Simulation summary

Task: estimate the r2SCAN result for TiMoSiC3 in P3m1.
Answer: density of states within about 0.4 eV of the Fermi level 0.231 states/eV per atom

Q: What does r2SCAN+D3(BJ) give for MgCdHg2Se4 in I-42m?
A: The calculated widest gap near the Fermi level is 0.687 eV and the calculated gap between filled and empty levels is 0.687 eV.

Q: What does r2SCAN+rVV10 give for a neutral vacant Se site (Va(Se)) in KBiSSe in R3m (28-atom supercell, referenced to the pure elements)?
A: The formation energy is 2.46 eV.

Q: What does HSE06 give for a Be atom occupying an Al lattice site (Be(Al)) in B2 RuAl in Pm-3m (dopant: Be, 12.5%) (remark: doubtful)?
A: The density of states within about 0.4 eV of the Fermi level is 0.661 states/eV per atom.